{"compound": "tetragonal molybdenum monoboride", "system": "(100) in-plane biaxial strain of +2%", "method": "PET-OMAD-S (machine-learned potential)", "strain energy [meV atom⁻¹]": 12.71, "half-trace of the in-plane stress tensor (compression negative) [GPa]": 9.748}
{"compound": "Hf2Si3C5", "space_group": "P3m1", "system": "+3% biaxial strain in (11-20), no Poisson relaxation", "method": "DFT-PBEsol", "strain energy [meV atom⁻¹]": 30.35, "half-trace of the in-plane stress tensor (compression negative) [GPa]": 12.36}
{"compound": "AuLi2AsTe4", "space_group": "P-42m", "system": "-2.4% biaxial strain in the (110) plane, other dimensions held", "method": "SevenNet-0 (machine-learned potential)", "strain energy [meV atom⁻¹]": 6.082, "half-trace of the in-plane stress tensor (compression negative) [GPa]": -1.438}
{"compound": "Ge4STe3", "space_group": "Pm", "system": "+1.5% biaxial strain in the (010) plane", "method": "rev-vdW-DF2", "strain energy [meV atom⁻¹]": 2.496, "half-trace of the in-plane stress tensor (compression negative) [GPa]": 1.038}
{"compound": "Cd2HgSeTe2", "space_group": "P3m1", "system": "(0001) in-plane biaxial strain of -0.75%", "method": "Stillinger-Weber (force field)", "strain energy [meV atom⁻¹]": 0.966, "half-trace of the in-plane stress tensor (compression negative) [GPa]": -0.645}
{"compound": "ZrTi3O8", "space_group": "P-4m2", "system": "(001) in-plane biaxial strain of +1.2%", "method": "PET-MAD-S 1.6+D3(BJ) (machine-learned potential)", "strain energy [meV atom⁻¹]": 2.995, "half-trace of the in-plane stress tensor (compression negative) [GPa]": 3.335}
{"compound": "SnGeSi", "space_group": "Cm", "system": "+2.4% biaxial strain in (100), no Poisson relaxation", "method": "PET-OMat-S (machine-learned potential)", "strain energy [meV atom⁻¹]": 11.16, "half-trace of the in-plane stress tensor (compression negative) [GPa]": 2.697}
{"compound": "LuCoMnO4", "space_group": "R3m", "system": "-3% biaxial strain in the (0001) plane", "method": "DFT-PBE", "remark": "doubtful", "strain energy [meV atom⁻¹]": 17.14}
{"compound": "sodium iron arsenide (NaFeAs)", "space_group": "P4/nmm", "system": "(001) in-plane biaxial strain of -2%", "method": "PET-OMat-S (machine-learned potential)", "strain energy [meV atom⁻¹]": 3.407, "half-trace of the in-plane stress tensor (compression negative) [GPa]": -1.419}
{"compound": "CdZnTe2", "space_group": "R3m", "system": "-4.5% biaxial strain in the (0001) plane", "method": "DFT-PBEsol", "remark": "doubtful", "strain energy [meV atom⁻¹]": 35.25}
{"compound": "Cd2SSe", "space_group": "P-4m2", "system": "-1.5% biaxial strain in the (001) plane", "method": "vdW-DF-cx", "strain energy [meV atom⁻¹]": 1.618, "half-trace of the in-plane stress tensor (compression negative) [GPa]": -0.642}
{"compound": "wurtzite aluminum nitride", "space_group": "P6_3mc", "system": "uniaxial strain ε = +1.2% along [0001]", "method": "PBE+D3(BJ)", "strain energy [meV atom⁻¹]": 1.506, "σ_uniaxial (tensile > 0) [GPa]": 3.906}
{"compound": "zinc blende cadmium telluride", "system": "(001) in-plane biaxial strain of +0.75%", "method": "DFT-PBEsol", "strain energy [meV atom⁻¹]": 0.484, "half-trace of the in-plane stress tensor (compression negative) [GPa]": 0.299}
{"compound": "Ge2N2O", "space_group": "Cmc2_1", "system": "+1.6% biaxial strain in (001), no Poisson relaxation", "method": "DFT-PBEsol", "strain energy [meV atom⁻¹]": 4.114, "half-trace of the in-plane stress tensor (compression negative) [GPa]": 3.303}
{"compound": "Hf2SnSiO8", "space_group": "I-4m2", "system": "+3% biaxial strain in (001), no Poisson relaxation", "method": "DFT-PBEsol", "strain energy [meV atom⁻¹]": 27.06, "half-trace of the in-plane stress tensor (compression negative) [GPa]": 11.17}
{"compound": "Mn4GaAlB4", "space_group": "C2/m", "system": "(010) in-plane biaxial strain of +1.5%", "method": "CHGNet 0.3.0 (machine-learned potential)", "strain energy [meV atom⁻¹]": 2.895, "half-trace of the in-plane stress tensor (compression negative) [GPa]": 3.046}
{"compound": "SnSiGe2", "space_group": "R3m", "system": "(10-10) in-plane biaxial strain of -1%", "method": "PET-OMat-S (machine-learned potential)", "strain energy [meV atom⁻¹]": 2.024, "half-trace of the in-plane stress tensor (compression negative) [GPa]": -1.240}
{"compound": "Ba2TiSnO6", "space_group": "P4/mmm", "system": "(001) in-plane biaxial strain of -1.5%", "method": "PET-OMat-S (machine-learned potential)", "strain energy [meV atom⁻¹]": 5.894, "half-trace of the in-plane stress tensor (compression negative) [GPa]": -4.679}
{"compound": "BaSrHgAs2", "space_group": "P3m1", "system": "+4.5% uniaxial strain along [1-100], other dimensions held", "method": "PET-MAD-S 1.6 (machine-learned potential)", "strain energy [meV atom⁻¹]": 12.23, "σ_uniaxial (tensile > 0) [GPa]": 2.649}
{"compound": "Ge2PbC3", "system": "ultrathin sheet, ε_biax = +1.2% in plane", "method": "PET-MAD-S 1.6 (machine-learned potential)", "strain energy [meV atom⁻¹]": 4.054, "mean in-plane stress (σxx + σyy)/2 (negative in compression) [N/m]": 4.074}
{"compound": "Li2ClI", "space_group": "R-3m", "system": "-3.6% biaxial strain in the (10-10) plane", "method": "DFT (LDA)", "strain energy [meV atom⁻¹]": 11.35, "half-trace of the in-plane stress tensor (compression negative) [GPa]": -2.566}
{"compound": "Mo2Te3S", "system": "ultrathin sheet, ε_biax = +2.4% in plane", "method": "DFT-PBEsol", "strain energy [meV atom⁻¹]": 13.51, "mean in-plane stress (σxx + σyy)/2 (negative in compression) [N/m]": 2.678}
{"compound": "zinc silicon nitride (ZnSiN2)", "space_group": "R3m", "system": "(10-10) in-plane biaxial strain of +1.5%", "method": "PET-OMAD-S (machine-learned potential)", "strain energy [meV atom⁻¹]": 5.016, "half-trace of the in-plane stress tensor (compression negative) [GPa]": 4.979}
{"compound": "LiRuN", "space_group": "P63mc", "system": "+2.4% biaxial strain in the (0001) plane, other dimensions held", "method": "DFT-PBE", "strain energy [meV atom⁻¹]": 19.25, "half-trace of the in-plane stress tensor (compression negative) [GPa]": 9.843}